Computed values

1. Sc₂S₂Te [Immm, No. 71], +4.5% (100) biaxial strain: M11-L theoretical smallest direct gap 1.541 eV
2. CaGeAs₂O₈ [C2/m, No. 12]: G0W0+BSE refractive index at 589 nm with excitons 1.795
3. B₇P₂Bi₃Sb₂ [R3m, No. 160], at a pressure of 7.5 GPa: GGA-PBEsol lowest optical phonon at the zone centre (negative if imaginary) 41.05 cm⁻¹
4. Ge₄MgSSe₄ [R3m, No. 160]: rVV10 hole mass (harmonic mean over directions) 0.451 m_e
5. lead sulfide [R-3m, No. 166], cell parameters taken from HgS: rVV10 density of states within about 0.4 eV of the Fermi level 0.046 states/eV per atom, highest zone-centre vibration of the computed cell 246.2 cm⁻¹
6. yttrium disilicate [Fd-3m, No. 227]: HSE lowest optical phonon at the zone centre (negative if imaginary) 72.24 cm⁻¹
7. intermetallic TiIrRhPt [Pmmm, No. 47]: LDA density of states within about 0.2 eV of the Fermi level 0.503 states/eV per atom, mean Fermi velocity 5.261 10⁵ m/s
8. strontium orthostannate [P2₁/m, No. 11]: HSE volume 18.0 Å³ per atom
9. TiW₂C₂ (titanium tungsten carbide) [Immm, No. 71], cell parameters taken from TiV₂C₂: GGA-PBEsol density of states within about 0.2 eV of the Fermi level 0.527 states/eV per atom, Drude plasma energy (mean over directions) 5.181 eV, resistivity times mean free path, ρλ (mean over directions) 9.037 10⁻¹⁶ Ω m²
10. Pb₆CdSe₇ (lead cadmium selenide) [I4/mmm, No. 139], -1% (110) biaxial strain: GW (G0W0@r²SCAN) (remark: doubtful: the step to a band edge, which was taken from another method's bands, may not hold here) theoretical band gap 0.86 eV
11. intermetallic Mg₃RhGa₂ [Immm, No. 71], uniaxial [100] strain of -1%: MACE-MPA-0 (machine-learned potential) (remark: doubtful: it relaxed to a cell whose proportions differ from the given one's by over 8%) energy relative to the unstrained cell 0.346 meV/atom, uniaxial stress, positive in tension -0.624 GPa
12. chalcopyrite cadmium germanium arsenide, uniaxial [110] strain of -1.5%: GGA-PBEsol energy relative to the unstrained cell 1.389 meV/atom, uniaxial stress, positive in tension -1.195 GPa
13. Zr₂S (zirconium sulfide) [P6₃/mmc, No. 194], +1.5% axial strain along [0001] at fixed cross-section: PET-OMAD-S (machine-learned potential) (remark: without LO-TO splitting) top optical phonon 312 cm⁻¹
14. In₂GaAsSb₂ [P-4m2, No. 115], at a pressure of 2 GPa: PET-MAD-S 1.6 (machine-learned potential) lowest optical phonon at the zone centre (negative if imaginary) 33.37 cm⁻¹
15. In2Al2AsSb3 [Pmm2]: PET-OMAD-S (machine-learned potential) bulk modulus 49 GPa
16. Ba₂CaSeO₆ [Fm-3m, No. 225]: MS2 energy of formation -2.37 eV per atom
17. YAgGe (yttrium silver germanide) [P6₃mc, No. 186]: LDA volume 19.7 Å³ per atom
18. gamma-molybdenum monocarbide [P-6m2, No. 187], +3% (10-10) biaxial strain: GGA-PBEsol volume 10.6 Å³ per atom
19. As₃PTe₆ [Pm, No. 6]: rVV10 shear modulus (Hill average) 18.72 GPa, Young's modulus (Hill average) 46.83 GPa, Poisson's ratio (Hill average) 0.251
20. Hf₃TaC₄ (hafnium tantalum carbide) [Pmmm, No. 47]: HSE theoretical band gap 0.00 eV
21. Fe7Pt [Im-3m]: HSE density of states within about 0.2 eV of the Fermi level 0.512 states/eV per atom, spin polarisation near the Fermi level -56.47 %, largest spin moment on one atom 3.144 μB
22. Cd₃Be₂SSe₄ [R3m, No. 160]: r²SCAN lowest optical phonon at the zone centre (negative if imaginary) 23.35 cm⁻¹
23. zirconium triselenide [P2₁/m, No. 11], +2% axial strain along [010] at fixed cross-section: rVV10 energy relative to the unstrained cell 3.504 meV/atom, uniaxial stress, positive in tension 2.226 GPa
24. Ga₆PAs₅ [P-4m2, No. 115], cell parameters taken from Al₆PAs₅: r²SCAN0 theoretical smallest direct gap 2.396 eV